1. ZrTiSnS6, neutral Sn vacancy in a sheet, 36-atom cell: DFT-HSE06 ionization potential 6.96 eV
2. Sc9ZrAl2 (space group P4/mmm), Si substituting for Al, 1 in 4: DFT-PBEsol density of states within about 0.4 eV of the Fermi level 1.295 states/eV per atom
3. SrAu$_2$Ag$_2$ (space group I4/mmm): optB88-vdW density of states within about 0.2 eV of the Fermi level 0.367 states/eV per atom
4. MnAu$_8$Cu$_2$ (space group C2/m): DFT-HSE06 theoretical band gap 0.00 eV
5. SrTaIr$_2$Al (space group I$\bar{4}$m2): DFT-r2SCAN lattice constant a 4.232 Å, lattice constant c 11.24 Å
6. ZrSn4S10 (space group C2/m): r2SCAN+D3(BJ)-ATM hole mass (harmonic mean over directions) 0.886 m_e
7. CrAg8 (space group I4/mmm), neutral Ag vacancy (next to 10 Ag and 2 Cr), 27-atom cell: DFT-r2SCAN (remark: doubtful) spin polarisation near the Fermi level -9.68 %
8. ZnHfN$_2$ (space group R$\bar{3}$m): vdW-DF3-opt1 (remark: doubtful) electron effective mass 0.49 m_e
9. LaAuSTe (space group Pbcm), neutral Te interstitial, 32-atom cell: DFT-HSE06 theoretical widest gap near the Fermi level 1.233 eV, theoretical gap between filled and empty levels 1.233 eV
10. Fe2GaAl (space group Pm-3m), neutral Fe-on-Ga antisite (site 2 of 2), 32-atom cell: DFT-r2SCAN mean outward shift of the defect site's first shell of neighbours 0.065 Å, largest shift of a host atom 0.323 Å
11. AgGa$_6$ (space group P4/mmm), $\mathrm{Sn_{Ga}}$ (12-fold site), on 1 of 24 sublattice sites: DFT-r2SCAN lattice constant a 4.037 Å, mean distance from the doped site to its 12 nearest neighbours 3.004 Å, change in volume per atom 2.425 %
12. PbB$_2$O$_3$F$_2$ (space group P31m), $\mathrm{V_{O}}$[0], 24 atoms/cell: r2SCAN50 theoretical widest gap near the Fermi level 7.088 eV, theoretical gap between filled and empty levels 7.088 eV
13. PuOsB4 (space group Cmmm): DFT-r2SCAN (remark: not the ground state) density of states within about 0.4 eV of the Fermi level 0.394 states/eV per atom, spin polarisation near the Fermi level 54.70 %, largest spin moment on one atom 4.333 μB
14. ScNi$_5$Al$_4$(110) (space group P4/mmm), d$_{slab}$ = 6.1 Å: DFT-r2SCAN mean distance to the nearest neighbour 2.442 Å, distance between the film's outermost nuclei 4.695 Å, shortest distance between two atoms 2.331 Å
15. Mg3N2 (space group P63/mmc), (10-10) surface, 9.0 Å film: DFT-PBEsol ionization potential 3.41 eV
16. Sc2InAl2N5 (space group Imm2): DFT-HSE06 lattice constant a 3.057 Å, lattice constant b 4.419 Å, lattice constant c 15.34 Å
17. Nb$_3$WMo$_4$ (space group P4/mmm), $\mathrm{Bi_{W}}$, on 1 of 4 sublattice sites: TM density of states within about 0.4 eV of the Fermi level 0.695 states/eV per atom
18. ScVAu$_4$ (space group P4/mmm): DFT-PBEsol bulk modulus 156 GPa
19. Cs$_2$RbMnO$_4$(100) (space group Imm2), d$_{slab}$ = 6.3 Å: DFT-PBEsol magnetic moment 0.25 μB/atom
20. Cr$_3$CoTe$_8$ (space group C2/m), 2D sheet, 1L: MACE-MPA-0 (machine-learned potential) (remark: doubtful: it includes the strain energy of another functional's geometry) formation energy -0.17 eV/atom
21. MgAu2O4 (space group C2/c), neutral Mg-on-Au antisite, 28-atom cell: DD-r2SCANH (remark: doubtful) net spin moment of the cell 0.250 μB, largest spin moment on one atom 0.053 μB
22. TaNi7 (space group Fm-3m): DFT-PBEsol (remark: doubtful: two programs disagree under PBEsol) density of states within about 0.4 eV of the Fermi level 1.304 states/eV per atom, spin polarisation near the Fermi level -10.14 %
23. chalcopyrite CdSiAs$_2$, $\mathrm{Cl_{As}}$, on 1 of 16 sublattice sites: DFT-HSE06 substitution energy 0.71 eV
24. La$_2$Cu$_2$Ga (space group P4/mbm), $\mathrm{Ge_{Ga}}$, on 1 of 6 sublattice sites: PET-OMAD-S (machine-learned potential) substitution energy -0.50 eV